Calculated properties

* orthorhombic zirconium titanium oxide (Zr3TiO8) [Fmm2, orthorhombic]: DFT-r2SCAN formation energy per atom -3.62 eV atom⁻¹
* MgBeSi2As4 [I-4]: DFT-HSE06 formation energy per atom -0.29 eV atom⁻¹
* Sr2La2O5 [Cmce]: r²SCAN+rVV10 formation energy per atom -3.38 eV atom⁻¹
* Tm3Pd4Ge4 [Immm]: DFT-r2SCAN formation energy per atom -0.95 eV atom⁻¹
* rhombohedral LiGe3SbTe5 [R3m, rhombohedral]: DFT-r2SCAN formation energy per atom -0.21 eV atom⁻¹
* ErOsGa3 [Pm-3m]: DFT-r2SCAN formation energy per atom -0.55 eV atom⁻¹
* orthorhombic Lu3B5O12 [Pmna, orthorhombic]: DFT-r2SCAN formation energy per atom -3.15 eV atom⁻¹
* Ta4Nb4Re [I4/mmm]: DFT-r2SCAN formation energy per atom -0.13 eV atom⁻¹
* hexagonal BaGeTeO6 [P-6c2, hexagonal]: r²SCAN+rVV10 formation energy per atom -2.04 eV atom⁻¹
* MgCd3S4 [P-43m]: DFT-r2SCAN formation energy per atom -1.02 eV atom⁻¹
* hexagonal niobium gallium carbide (Nb3GaC2) [P63/mmc, hexagonal]: DFT-r2SCAN formation energy per atom -0.64 eV atom⁻¹
* orthorhombic ZnAlF5·2H2O [Imma, orthorhombic]: r²SCAN+D4 formation energy per atom -2.30 eV atom⁻¹